β-phase ZrF4(100) with a single added ZrF4 unit, reaction Zr* + 4 F* + 2 SiBr4(g) → ZrF2Br2(g) + 2 SiFBr3(g) at the added Zr atom (originally bonded to 6 F), 1.54 nm² cell; HSE06-D3(BJ)//r2SCAN+rVV10 (remark: r2SCAN+rVV10 missed its lab check on which materials etch); energy change of the overall reaction per etched atom 1.06 eV